Computed values

Compound, Space group, System, Theory, Remark, Result
wolframite-type nickel molybdate, -, (010) in-plane biaxial strain of +1%, HSE, not the ground state, a-axis length 4.650 Å; unit cell dimension b 5.635 Å; unit-cell parameter c 4.898 Å; ρ 5.658 g/cm3; average distance from each atom to its closest neighbor 1.852 Å; d_min(Ni–first shell) 2.049 Å
CsK2ScP2O8, "P-3m1, No. 164", uniaxial [11-20] strain of +1.2%, HSEsol, -, calculated direct band gap 6.300 eV; E(ε) − E(0) 0.877 meV per atom; tension-positive uniaxial stress 1.630 GPa
LiYTe2, "P4/mmm, No. 123", -, r²SCAN, -, formation energy from the elements -1.46 eV atom⁻¹
In2Hf2O7, "C2/m, No. 12", -, TASK, -, calculated direct band gap 4.533 eV